crystal  symmetry  case  functional  remark  result
BaSnO3(100)  Pm-3m, no. 221  cubic perovskite structure, 16.5 Å slab, relaxed in the 1×1 cell, cut between atomic planes 2.07 Å apart, with Ba and O outermost on one side and Sn and O on the other, on the side cut with Ba and O outermost, for the Sn atom 2.04 Å below the outermost atom  r2SCAN  may depend on the slab's thickness  outward displacement from the bulk site 0.01 Å; lateral displacement from the bulk site 0.00 Å; Bader charge 2.53 e; shortest Sn-O distance 2.037 Å
monoclinic Ga2O3  -  defect pair of a Zn substitutional on Ga and an In substitutional on Ga (Zn_Ga–In_Ga), charge 0, spin 1/2, on the Ga site with 4 O at a mean 1.84 Å and the Ga site with 6 O at a mean 2.00 Å, about Cs symmetry, nucleus: O with 2 Ga at 1.80 to 1.88 Å and 1 Zn at 1.88 Å, 2.98 Å from the atom with the most spin, mean of 2 alike  DD-PBE0 on HSE06 geometries  -  isotropic ¹⁷O hyperfine coupling a -2.61 MHz; axial ¹⁷O hyperfine coupling b (A∥ = a + 2b) -3.43 MHz; quadrupole coupling eQVzz/h of ¹⁷O 6.20 MHz; net spin on the atom (in its Voronoi cell) 0.017 electrons
subsurface interstitial Cl under the Si-terminated NbSi2(10-12) surface  -  1.0 Cl atoms/nm², most stable site up to 2.15 Å deep  rev-vdW-DF2  a host atom moved far off its site; metastable, as a structure with a displaced host atom lies over 1 eV lower  height of Cl above the clean surface's top atoms -2.13 Å; distance from Cl to the nearest Nb 2.30 Å; distance from Cl to the nearest Si 2.33 Å; Bader charge of Cl -0.89 e
pristine tungsten (110) substrate  -  C atom (bonded to 2 H, N and C; one of 2 alike) of intact adsorbed trimethyl(pyrrolidino)silane, at a coverage of 0.88/nm²  r2SCAN+rVV10  -  shortest bond length C-H 1.09 Å; longest bond length C-H 1.11 Å; bond length C-N 1.51 Å; bond length C-C 1.52 Å; height above the adsorbate-free surface's top heavy atom 3.0 Å
GeTe  R3m, no. 160  polar rhombohedral structure, uniaxial tension along [2-1-13], other stresses relaxed  r2SCAN  -  lowest phonon frequency (over a small supercell's wavevectors without the translations, negative if imaginary, at 8.8% tensile strain) 1.01 THz
monoclinic HfO2(010) sandwiched between TiN(001) electrodes  -  O atom (bonded to 4 Hf at 2.09 to 2.48 Å; 2.5 Å from the defect's centre; 4.2 Å into the monoclinic HfO2(010) from the electrode's outer plane) at an O vacancy (4.4 Å into the monoclinic HfO2(010) from the electrode's outer plane) in a stack  r2SCAN  one small model of the interface; the stack has a lower, rebuilt form  Bader charge of O (ground state) -1.40 e; gain of electrons on the atom with a core hole (in the bands within about 1 eV of the Fermi level) 0.00
interphase-boundary diffusion of Cu along coincidence-matched Ru(0001)/N-terminated TiN(111)  -  near-coincidence 16:13 cell, rotated through 13.9°, TiN layer under 0.3% and 0.3% in-plane strain  RPBE  the same calculation in r2SCAN missed its lab check; an idealized interface  energy of the substitutional Cu above the most stable state of Cu there 0.00 eV
polar orthorhombic Hf0.5Zr0.5O2(001) thin film (space group Pca2_1) with niobium (001) top and bottom electrodes shorted together  -  8 cation layers thick, ordered alloy, bcc Nb strained to match the film, abrupt interfaces, single domain, polarization referenced to cubic fluorite  r2SCAN+rVV10  not checked against measurements  out-of-plane zero-field polarization of the structure in the film's middle (counted from cubic fluorite) 51.3 μC/cm²; electric displacement field in the film's middle 50.4 μC/cm²; out-of-plane strain in the film's middle (relative to the bulk at the same in-plane lattice) 0.0 %; mean out-of-plane polar cation-anion offset in the bulk 0.29 Å
amorphous mixed oxide of indium, gallium and zinc in the atomic proportions 1:2:1  -  O atom (bonded to 1 In, 1 Ga and 1 Zn at 1.81 to 2.19 Å), quenched structure 7, no defects  LAK on r2SCAN geometries  such values missed their lab check; a learned potential made the glass  quadrupole coupling C_Q of ¹⁷O 4.92 MHz
reaction TiO(CH3CH(CH3)O)* → Ti(CH3CH(CH3)O)* + O* on N/Ti-terminated TiN(100)  -  -  harmonic transition-state theory on rev-vdW-DF2  this method missed its lab check on barriers  log10 of the forward rate constant in s⁻¹ (200 °C) -16.2; log10 of the forward rate constant in s⁻¹ (300 °C) -11.0; log10 of the forward rate constant in s⁻¹ (400 °C) -7.4; log10 of the backward rate constant in s⁻¹ (300 °C, per site at unit coverages) 9.9
interstitial oxygen in amorphous indium gallium zinc oxide (In:Ga:Zn = 1:1:2)  -  where the defect of charge 0 is a peroxide species, each O coordinated to Ga and Zn, the first at 1.93 and 2.04 Å, the second at 1.89 and 1.97 Å, respectively  HSE06  a learned potential made the glass; not checked against measurements, and a related check on crystals missed; the RPA puts such levels lower in energy; one site in one model; includes a lasting rearrangement of the glass  transition level below conduction band (0/-2) 1.37 eV
(100) LiF  -  ligand transfer F* + Si(CH3)3(OCH3) → OCH3* + SiF(CH3)3, which hands OCH3 to a top Li atom (originally bonded to 5 F), in-plane supercell area: 1.18 nm2  r2SCAN+rVV10  -  zero-point correction to the activation barrier (from the adsorbed state) 0.01 eV; zero-point correction to the transition-state energy (relative to the separated reactants) 0.00 eV; zero-point correction to the adsorption energy before reaction -0.01 eV